DFT results

DFT (r2SCAN) run on Ti5Pb in Cmmm, orthorhombic, +0.5% biaxial strain in the (001) plane finished: D(E) averaged from about 0.2 eV below to about 0.2 eV above EF = 1.108 states/eV per atom, energy relative to the unstrained structure = 0.095 meV per atom, average in-plane stress (tensile positive) = 0.579 GPa
PBEsol+D3(BJ) run on Au2AgSb in P4/mmm, tetragonal finished: E_form = 0.16 eV/atom
DFT (r2SCAN) run on TaSiC2 in P3m1, trigonal, +1.6% biaxial strain in the (0001) plane, other dimensions held finished: nearest-neighbor distance averaged over all atoms = 1.979 Å, d_min(Ta–first shell) = 2.051 Å, maximum first-shell Ta–neighbour separation r_max = 2.224 Å
PBEsol+DMFT run on BaCoO2 in Cmme, +1.5% biaxial strain in the (010) plane, other dimensions held finished: theoretical band-gap energy = 2.96 eV